Simulation summary

Compound, Space group, Case, Method, Remark, Result
Mn₂Co₂₁B₆, "Fm-3m, cubic", "Cu_Co center (3-fold site), 1 out of 21", DFT-PBEsol, -, density of states within about 0.4 eV of the Fermi level 1.148 states/eV per atom; spin polarisation near the Fermi level -20.77 %; net spin moment of the cell 24.37 μB; largest spin moment on one atom 2.792 μB
AuAgIn, "P3m1, trigonal", -, r2SCAN-L, doubtful, density of states within about 0.4 eV of the Fermi level 0.287 states/eV per atom
Ca2MgPt4Ge3, C222, "neutral Pt vacancy (site 2 of 3), 30-atom cell", HISS, -, density of states within about 0.4 eV of the Fermi level 0.351 states/eV per atom
Ta₅Ru, "P4/mmm, tetragonal", -, DFT-PBEsol, -, density of states within about 0.4 eV of the Fermi level 0.760 states/eV per atom
Rh₄Pd, "Immm, orthorhombic", -, DFT-HSE06, "doubtful: a missing or small moment may come from starting with too little spin, or none", density of states within about 0.4 eV of the Fermi level 0.997 states/eV per atom
Mg₂Zn₃Al, "R-3m, rhombohedral", "Al_Zn⁰ center, calculated in a cell of 24 atoms", DFT-PBEsol, -, density of states within about 0.4 eV of the Fermi level 0.343 states/eV per atom
WMoRh₂Co₄, "Amm2, orthorhombic", -, DFT-HSE06, -, density of states within about 0.4 eV of the Fermi level 0.412 states/eV per atom; spin polarisation near the Fermi level -1.47 %; largest spin moment on one atom 1.662 μB
FeCo₃Ni₃, "P6₃/m, hexagonal", -, DFT-r2SCAN, -, density of states within about 0.4 eV of the Fermi level 0.662 states/eV per atom; spin polarisation near the Fermi level -59.69 %; largest spin moment on one atom 3.001 μB